Simulation summary

With PBEsol+SOC, we obtain for IrCo2PtSi4 [Pmmm] a calculated Eg of 0.0 eV.
With PBEsol, we obtain for BaPd3Ge [Imma] a lowest zone-center optical phonon frequency (negative if imaginary) of 56.10 cm-1.
Calculations on NaHg2GaS4 [I-42m] (+2.25% biaxial strain in the (001) plane) with PBEsol yield a me* of 0.11 m_0.
With SevenNet-l3i5 (machine-learned potential), we obtain for LuFe2CoC [P4/mmm] a lowest zone-center optical phonon frequency (negative if imaginary) of -143.1 cm-1.
Calculations on AsTe [Fm-3m] (+0.5% uniaxial strain along [001]) with HSE06 yield a N(E) within ~0.2 eV of EF of 0.470 states/eV per atom, an avg. Fermi velocity vF of 16.42 10⁵ m/s, a strain-induced change in total energy of 0.176 meV per atom and a σ_uniaxial (tensile > 0) of 0.596 GPa.
Calculations on GeSi5C6 [P-4m2] with PET-MAD-S 1.6 (machine-learned potential) yield a bulk modulus K of 202 GPa.
With r2SCAN, we obtain for TiW3Co8 [P-4m2] a heat of formation of 0.0 eV atom⁻¹.
Calculations on CoPt2Ni9 [P-3m1] (-1% biaxial strain in the (0001) plane) with PBEsol yield a perpendicular strain ε⊥ along the (0001) normal of 0.672 %.